Calculated properties

| compound | case | theory | remark | energy of the conduction valley at 0.25 of the way from K to H relative to the band edge (undoped host) [eV] |
|---|---|---|---|---|
| 2H-WS2:I (P63/mmc, 6.25% S-site substitution, [I] = 2.3×10²¹ cm⁻³) | periodically doped bulk layered solid, neutral dopants, cell held at the pristine r2SCAN+rVV10 size and shape, no spin-orbit interaction | HSE06 on r²SCAN+rVV10 geometries | not checked against measurements; its carriers are neither clearly free nor bound | 0.125 |